Computed values

1. molybdenum containing dissolved iron at 800 kelvin: r2SCAN ΔG_seg at grain boundaries -0.613 eV, segregation energy at the most favorable site -0.814 eV, volume change per solute atom -2.861 Å³
2. β-Al1.5In0.25Ga0.25O3/β-Al1.25Ga0.75O3 on β-Al1.5In0.25Ga0.25O3(001): a dielectric-dependent hybrid with spin–orbit coupling (remark: this method failed a lab check: barrier for holes) valence band offset E_v(β-Al1.5In0.25Ga0.25O3) − E_v(β-Al1.25Ga0.75O3) -0.051 eV
3. GaS on WTe2: r²SCAN+rVV10 interface binding energy 14.60 meV Å⁻², separation between the two sheets 3.728 Å, interlayer dipole step -0.013 eV
4. thallium(0001)/lithium niobate-type lithium tantalate (10−10): r²SCAN+rVV10 with HSE06 band edges Schottky barrier Φ_n 1.14 eV
5. In0.5625Al0.4375As0.5625Sb0.4375–indium arsenide heterointerface, coherently strained to (110)-oriented InAs: HSE06 with spin–orbit coupling conduction band offset E_c(InAs) − E_c(In0.5625Al0.4375As0.5625Sb0.4375) -0.759 eV, valence band offset E_v(In0.5625Al0.4375As0.5625Sb0.4375) − E_v(InAs) 0.158 eV, calculated E_g(In0.5625Al0.4375As0.5625Sb0.4375) 0.901 eV, calculated E_g(InAs) 0.300 eV
6. tetragonal HgCdTe2(001) [zincblende (100)] on top of cubic indium antimonide (100): r²SCAN+rVV10 (remark: not checked against measurements) valence band offset E_v(HgCdTe2) − E_v(InSb) -0.15 eV, conduction band offset E_c(HgCdTe2) − E_c(InSb) 0.01 eV
7. tetragonal zinc tin phosphide (110) on top of B3 beryllium telluride (110): HSE06 (remark: not checked against measurements) valence band offset E_v(ZnSnP2) − E_v(BeTe) -0.18 eV, conduction band offset E_c(ZnSnP2) − E_c(BeTe) -0.83 eV
8. germanium–Si1−xGex (x = 0.15625) heterointerface, coherently strained to (001)-oriented Ge: HSE06 with spin–orbit coupling conduction band offset E_c(Si0.84375Ge0.15625) − E_c(Ge) -0.645 eV, valence band offset E_v(Ge) − E_v(Si0.84375Ge0.15625) 0.440 eV, calculated E_g(Ge) 0.716 eV, calculated E_g(Si0.84375Ge0.15625) 0.510 eV
9. rhombohedral bismuth(0001)/cubic SiC2N4(111) junction: r²SCAN+rVV10 shortest film–substrate distance 2.38 Å
10. La0.7Ga0.3O1.5/gallium nitride stack: r2SCAN (remark: a learned potential made the glass) insulator mass density ρ 5.766 g/cc, ε_∞ of the gate dielectric 3.942
11. bismuth scandate–SrSnxTi1−xO3 (x = 0.5) heterointerface, coherently strained to (001)-oriented SrSn0.5Ti0.5O3: a dielectric-dependent hybrid with spin–orbit coupling valence band offset E_v(BiScO3) − E_v(SrSn0.5Ti0.5O3) 1.143 eV, calculated E_g(BiScO3) 3.548 eV, calculated E_g(SrSn0.5Ti0.5O3) 5.251 eV
12. As in place of Si at the interface of NiSi(001) on Si(001), 1.12×10¹⁴ per cm²: HSE06 (remark: the contact is strongly strained; the reference site may not be converged; an idealized interface; the same calculation in r2SCAN failed its lab check) solute segregation energy ΔE_seg referenced to a bulk-like site in Si -0.94 eV, impurity segregation energy (interface minus bulk NiSi) -1.08 eV, partition energy in NiSi relative to Si 0.14 eV
13. P63/mmc Mg(0001) on P63/mmc MoS2(0001): r²SCAN+rVV10 with HSE06 band edges (remark: this method failed a lab check: a barrier's change between two metals on one substrate) Schottky barrier Φ_n 0.49 eV, Schottky barrier Φ_p 0.96 eV
14. nickel diarsenide contact on gallium nitride (10-10): r²SCAN with HSE06 band edges (remark: this method failed its lab check) Schottky barrier Φ_n 1.19 eV, Schottky barrier Φ_p 1.96 eV
15. lanthanum contact on 3C-SiC(001): r²SCAN with HSE06 band edges (remark: this method failed its lab check) Schottky barrier Φ_n 0.56 eV, Schottky barrier Φ_p 1.67 eV
16. hexagonal magnesium diboride (10-11)/tetragonal Ta2Se(001) junction: r²SCAN+rVV10 work of separation W_sep 0.69 J m-2, shortest film–substrate distance 2.35 Å, work function of MgB2 minus that of Ta2Se -0.18 eV
17. substitutional Cd on the Ga or In site at the In0.25Ga0.75N/GaN(0001) heterointerface, 2.85×10¹⁴ atoms/cm²: HSE06 (remark: a nearly equal site gives another shift) impurity segregation energy (interface minus bulk GaN) -0.21 eV, impurity segregation energy (interface minus bulk In0.25Ga0.75N) 0.05 eV, energy of partitioning from GaN into In0.25Ga0.75N -0.26 eV, band offset shift (In0.25Ga0.75N − GaN) 0.30 eV
18. nickel monosilicide contact on silicon(110), with segregated Er: r2SCAN areal energy density of the interface 0.75 J m-2
19. hexagonal terbium(0001)/hexagonal tungsten diselenide (0001) junction: r²SCAN+rVV10 shortest film–substrate distance 2.85 Å, dipole potential step across the interface -0.93 eV
20. SrZrxHf1−xO3 (x = 0.5)–lead hafnate heterointerface, coherently strained to (001)-oriented SrZr0.5Hf0.5O3: a dielectric-dependent hybrid with spin–orbit coupling (remark: this method failed a lab check: barrier for electrons) conduction band offset E_c(PbHfO3) − E_c(SrZr0.5Hf0.5O3) -1.309 eV
21. hexagonal technetium(10-10)/orthorhombic germanium monosulfide (100) contact: r²SCAN+rVV10 with HSE06 band edges (remark: this method failed a lab check: a barrier's change between two metals on one substrate) Schottky barrier Φ_n 0.63 eV, Schottky barrier Φ_p 1.06 eV
22. sodium niobate–La0.5Bi0.5Al0.25Sc0.75O3 heterointerface, coherently strained to (001)-oriented NaNbO3: a dielectric-dependent hybrid with spin–orbit coupling valence band offset E_v(NaNbO3) − E_v(La0.5Bi0.5Al0.25Sc0.75O3) -0.912 eV, calculated E_g(NaNbO3) 3.531 eV, calculated E_g(La0.5Bi0.5Al0.25Sc0.75O3) 3.592 eV
23. cubic aluminum phosphide (100) on top of tetragonal Sr4As2O(001): r²SCAN+rVV10 with HSE06 band edges valence band offset E_v(AlP) − E_v(Sr4As2O) -0.92 eV, conduction band offset E_c(AlP) − E_c(Sr4As2O) -0.40 eV
24. trigonal tin disulfide (0001) on top of orthorhombic ruthenium diantimonide (110): r²SCAN+rVV10 with HSE06 band edges valence band offset E_v(SnS2) − E_v(RuSb2) -1.39 eV, conduction band offset E_c(SnS2) − E_c(RuSb2) 0.37 eV
25. tetragonal CdZnTe2(001) [zincblende (100)] on top of chalcopyrite copper aluminum ditelluride (001), fit 2: r²SCAN+rVV10 (remark: not checked against measurements) valence band offset E_v(CdZnTe2) − E_v(CuAlTe2) -0.48 eV, conduction band offset E_c(CdZnTe2) − E_c(CuAlTe2) -0.93 eV
26. orthorhombic yttrium fluoride (010)/rhombohedral RbLaO2(10-14) junction: r²SCAN+rVV10 work of separation W_sep 0.77 J m-2, shortest film–substrate distance 2.12 Å, dipole potential step across the interface 2.49 eV
27. CsCl-type YAg(110)/orthorhombic MgTe2O5(001) junction: r²SCAN+rVV10 shortest film–substrate distance 2.04 Å, dipole potential step across the interface 0.12 eV
28. rhombohedral alumina(01-12)/tetragonal zinc fluoride (100) junction: r²SCAN+rVV10 work of separation W_sep 2.09 J m-2, shortest film–substrate distance 1.73 Å, dipole potential step across the interface -1.16 eV
29. cubic germanium(110) on top of cubic gallium arsenide (110): r²SCAN+rVV10 with dielectric-dependent hybrid r²SCAN band edges (remark: this method missed its lab check) conduction band offset E_c(Ge) − E_c(GaAs) -0.11 eV [observed: the interface of Ge with GaAs: conduction band offset = 0.27 eV (GaAs's edge is the higher)]
30. palladium monotelluride contact on α-Ga2O3(0001): r²SCAN with HSE06 band edges (remark: this method failed its lab check) Schottky barrier Φ_n 2.60 eV, Schottky barrier Φ_p 2.02 eV
31. Fm-3m Ir(110) on Pm-3m Sr3BiN(110): r²SCAN+rVV10 shortest film–substrate distance 1.86 Å, dipole potential step across the interface 3.82 eV
32. Zr3Ga2 contact on cadmium selenide (10-10): r2SCAN areal energy density of the interface -0.50 J m-2